First-principles data

| crystal | symmetry | theory | remark | direct optical absorption onset E_onset at 1 μm⁻¹ [eV] | calculated absorption threshold measured from the band-gap energy [eV] | direct optical absorption onset E_onset at 10 μm⁻¹ [eV] | α at 589 nm (direct transitions only) [per μm] | photovoltaic efficiency limit of a 0.5 μm film from direct optical transitions [%] |
|---|---|---|---|---|---|---|---|---|
| rubidium lithium zinc oxide (RbLiZn2O3) | P4_2/mnm | r²SCAN shifted to the HSE06 gap | - | 3.67 | 0.02 | 4.34 | 0.00 | 0.6 |
| C16H12CuN4O4 | C2/c | r²SCAN+rVV10 shifted to the HSE06 gap | - | 3.54 | 0.04 | 5.60 | 0.00 | 0.9 |
| Sr2HoNbO6 | P21/c | r²SCAN shifted to the HSE06 gap | 4f levels left out | 5.06 | 0.18 | 5.22 | 0.00 | 0.0 |
| perovskite manganese(II) titanate | - | r²SCAN+U shifted to the HSE06 gap | - | 3.00 | 0.11 | 3.23 | 0.00 | 4.5 |
| lithium bismuth magnesium fluoride (LiBiMgF6) | P-31c | r²SCAN shifted to the HSE06 gap | - | 6.75 | 0.11 | 6.86 | 0.00 | 0.0 |
| C8H12Ag2N4O6S | C2/c | r²SCAN+rVV10 shifted to the HSE06 gap | - | 2.79 | 0.14 | 4.76 | 0.00 | 6.0 |
| KHC4O4Cl2 | P1 | r²SCAN shifted to the HSE06 gap | - | 4.43 | 0.01 | 4.58 | 0.00 | 0.0 |
| Rb5AuBr4 | I4/mmm | r²SCAN+rVV10 shifted to the HSE06 gap | - | 3.44 | 0.00 | 4.46 | 0.00 | 1.5 |
| SnEuSbO6 | P312 | r²SCAN shifted to the HSE06 gap | - | 3.37 | 0.07 | 3.42 | 0.00 | 1.9 |
| Ac2FeSnO6 | P21/c | r²SCAN+U shifted to the HSE06 gap | - | 4.41 | 1.79 | 4.89 | 0.00 | 0.3 |
| LuSrGe4N7 | P6_3mc | r²SCAN shifted to the HSE06 gap | - | 3.41 | 0.45 | 4.94 | 0.00 | 1.5 |
| C3H6N14O2 | P-1 | r²SCAN+rVV10 shifted to the HSE06 gap | - | 4.64 | 0.05 | 4.64 | 0.00 | 0.0 |
| potassium tetrabromogallate | R3c | r²SCAN+rVV10 shifted to the HSE06 gap | - | 4.94 | 0.03 | 5.30 | 0.00 | 0.0 |
| magnesium scandium vanadium oxide (MgSc2VO6) | P1 | r²SCAN+U shifted to the HSE06 gap | - | 3.07 | 0.08 | 4.78 | 0.00 | 2.3 |
| NaPu(SO4)2 | I-4 | r²SCAN shifted to the HSE06 gap | - | 3.62 | 0.07 | 6.66 | 0.00 | 0.6 |
| CaAgFeF6 | P42nm | r²SCAN+U shifted to the HSE06 gap | - | 3.46 | 0.00 | 3.50 | 0.00 | 1.4 |